SiCl(ads) on Mo(110) / rev-vdW-DF2 (remark: some starts fell apart, so it may be short-lived) / closest Si(ads)–Mo(surf) contact: 2.45 Å / Si-Cl bond length of the adsorbed species: 2.07 Å
Ga₃Pd₅ in Pbam, r2SCAN structure, axes c < a < b / PBEsol + Boltzmann transport with a constant mean free path (remark: the same calculation in r2SCAN missed its lab check) / effective carrier density derived from the magnitude of the averaged Hall coefficient at 295 K: 1.68 ×10²² cm⁻³ / μ_H(295 K) per nm of mean free path: 2.08 cm²/(V s)
O vacancy with 2 N in place of 2 O beside it near the interface of amorphous Al₂O₃ on amorphous InGaZnO₄, 1.2 Å into the amorphous Al2O3 from interface 1 / HSE06 (remark: one site in one model) / total spin magnetisation in charge state +4: 2 μ_B / largest Hirshfeld-projected spin on any one atom, an N atom, charge state +4: 1.32 μ_B
gaseous MnO3, name: manganese trioxide / B2GP-PLYP-D3(BJ)//ωB97X-D3(BJ) (remark: not checked against measurements; the double hybrid and the other functionals disagree) / adiabatic ionization energy (rearranged cation): 14.01 eV / vertical detachment energy of the anion: 5.88 eV
free-standing (1̄11) slab of monoclinic (P21/c) HfO₂ with 5 cation layers, with 3 H2O taken up on each face per 44 Å² cell / r2SCAN+rVV10 (remark: the same calculation in HSE06 missed its lab check; sensitive to the arrangement of H; the k-mesh can miss a band edge) / ionisation potential from the bulk valence band maximum averaged over the two faces: 6.08 eV
Hg₂Mg in I4/mmm / RPBE / a-axis length: 3.995 Å / cell parameter along the c axis: 9.051 Å [measured: a = 3.83, c = 8.781 Å (C11b)]
clean ruthenium (0001) surface, reaction EtSH → C2H5S* + H* (by C-H scission; EtSH = ethanethiol), 1.01 nm² cell / r2SCAN+rVV10 (remark: not checked against measurements) / reaction energy before product desorption, relative to the separated reactants, with the surface annealed: -2.23 eV
bare W(110), reaction AlEt3 → AlEt2* + Et* (AlEt3 = triethylaluminium) at a full inhibitor layer of (dimethylamino)trimethylsilane (bound by SiMe3(NMe2) → SiC5H14N* + ½ H2; 2.0 per nm²), less one molecule per cell,, 1.48 nm² cell, gas at 10 Pa / transition-state theory on rev-vdW-DF2//r2SCAN+rVV10 (remark: not checked against measurements; the product can fall back, so it assumes a further step that takes 1 s; with estimated vibrations) / lg(r_net / s⁻¹) per site, competing pathways excluded, T = 150 °C: -0.1 / lg(r_net / s⁻¹) per site, competing pathways excluded, T = 250 °C: 0.1 / lg(r_net / s⁻¹) per site, competing pathways excluded, T = 350 °C: 0.2